Calculated properties

| compound | space group | system | method | remark | result |
|---|---|---|---|---|---|
| zinc-blende SiGe | - | B in an interstitial position (B<sub>i</sub>), ordered alloy, charge state -1 | r2SCAN | such values missed their lab check; one k-point can split like atoms by about 0.3 eV | initial-state Ge 2p core-level shift (CLS) in binding energy vs. pristine bulk, mean over 2 atoms 4.4 Å from the defect centre -0.34 eV |
| diamond-cubic Ge | Fd-3m | Si on Ge's site next to interstitial F, at the measured lattice, charge +1 | r2SCAN | such values missed their lab check; one k-point can split like atoms by about 0.3 eV | initial-state Ge 2p core-level shift (CLS) in binding energy vs. pristine bulk, mean over 2 atoms 2.6 Å from the defect centre 0.08 eV; Ge 2p binding energy shift relative to defect-free bulk in the initial-state approximation (single atom 2.7 Å from the defect centre) 0.09 eV; Ge 2p binding energy shift relative to defect-free bulk in the initial-state approximation (single atom 2.8 Å from the defect centre) 1.06 eV; initial-state Ge 2p core-level shift (CLS) in binding energy vs. pristine bulk, mean over 3 atoms 3.9 Å from the defect centre 0.24 eV; initial-state Ge 2p core-level shift (CLS) in binding energy vs. pristine bulk, mean over 4 atoms 4.0 Å from the defect centre 0.26 eV; initial-state Ge 2p core-level shift (CLS) in binding energy vs. pristine bulk, mean over 3 atoms 4.4 Å from the defect centre 0.13 eV |